[harmonic transition-state theory on RPBE//rev-vdW-DF2] reaction MoH2Cp2* → MoHCp2* + H* on Mo(110) precovered with 1.1 (Cp) per nm², surface cell area 1.75 nm² (remark: it may split as it lands; the barrier may be far too high, as the path may not begin at the reactant's lowest pose; only an estimate, as no saddle converged; may be too fast, as any rise to the separated fragments isn't counted): lg(k_fwd/s⁻¹) at 200 °C = 11.6, lg(k_fwd/s⁻¹) at 300 °C = 12.0, lg(k_fwd/s⁻¹) at 400 °C = 12.3